Calculated properties

At the MACE-MPA-0 (machine-learned potential) level, PdPtCo6 (P4/mmm) shows a volume of 12 Å³/atom.
At the DFT (PBEsol) level, CuNi2Pd4Co (P4mm) (under biaxial strain of +2% in the (001) plane, other dimensions fixed) shows a density of states within about 0.2 eV of the Fermi level of 1.279 states/eV per atom, a spin polarisation near the Fermi level of -69.62 %, a largest spin moment on one atom of 2.036 μB, an energy relative to the unstrained cell of 13.17 meV/atom and a mean in-plane stress, positive in tension of 7.726 GPa.
According to B3PW91, In2LaCsCl6 (R3) has a computed band gap of 4.9 eV.
At the HSEsol level, ZnAuLaAs2 (P3m1) shows a computed band gap of 0.0 eV.
At the DFT (r2SCAN) level, La2Ni2SnSiAs2 (P4mm) shows a density of 6.622 g/cm³, a mean distance to the nearest neighbour of 2.575 Å, a lattice constant a of 4.208 Å, a lattice constant c of 9.798 Å and a mean distance from the As site to its first shell of neighbours of 2.917 Å.
At the DFT (r2SCAN) level, Al6Cu2CoIr (P3m1) shows a lattice constant a of 4.095 Å, a lattice constant c of 10.03 Å, a density of 6.156 g/cm³ and a mean distance to the nearest neighbour of 2.433 Å.
At the MS2 level, K3TeO3F3 (R3) (-1.5% biaxial strain in the (0001) plane) shows a computed smallest direct gap of 3.459 eV.
According to DFT (PBEsol), Ni6RhCr (P4/mmm) has a density of 9.645 g/cm³, a mean distance to the nearest neighbour of 2.458 Å, a lattice constant a of 3.525 Å, a lattice constant c of 7.025 Å and a mean distance from the Rh site to its 12 nearest neighbours of 2.518 Å.
According to hybrid DFT (HSE06), TiAg2S2Te (Cmc21) has an energy of formation of -0.6 eV/atom.
According to DFT (r2SCAN), tetragonal Mo5Si3 (I4/mcm) (uniaxial strain ε = -0.75% along [110]) has a lattice constant a of 9.624 Å, a lattice constant c of 4.905 Å, a density of 8.245 g/cm³, a mean distance to the nearest neighbour of 2.505 Å, a shortest distance from Mo to its first shell of neighbours of 2.452 Å and a longest distance from Mo to its first shell of neighbours of 3.234 Å. Experiment gives unstrained Mo5Si3 (W5Si3 type, I4/mcm) a = 9.62, c = 4.9 Å. Experiment gives unstrained Mo5Si3 (tetragonal, I4/mcm) a density of 8.24 g/cm³.
At the DFT (LDA) level, C14H10As4 (P-1) (remark: doubtful: it includes the strain energy of another functional's geometry) shows an energy of formation of 0.2 eV/atom.
At the DFT (r2SCAN) level, ordered BaSi0.25Ge0.75 (Cm) (uniaxial strain ε = -0.8% along [010]) shows a density of states within about 0.2 eV of the Fermi level of 0.283 states/eV per atom, an energy relative to the unstrained cell of 0.385 meV/atom and a uniaxial stress, positive in tension of -0.473 GPa.
According to DFT (r2SCAN), BaPdSiGe2 (I4mm) (+2.25% biaxial strain in the (001) plane) has a density of states within about 0.2 eV of the Fermi level of 0.379 states/eV per atom, an energy relative to the unstrained cell of 8.749 meV/atom and a mean in-plane stress, positive in tension of 2.950 GPa.
At the DFT (r2SCAN) level, Pb5S2SeTe2 (I4mm) (at 2 GPa) shows a volume of 30 Å³/atom.
According to DFT (PBEsol), Ir4Co5Ni (P4/mmm) has a density of states within about 0.2 eV of the Fermi level of 1.303 states/eV per atom, a spin polarisation near the Fermi level of -16.95 % and a largest spin moment on one atom of 1.412 μB.
According to BLYP, In2ZnSc (P4/mmm) (remark: doubtful: it includes the strain energy of another functional's geometry) has an energy of formation of -0.2 eV/atom.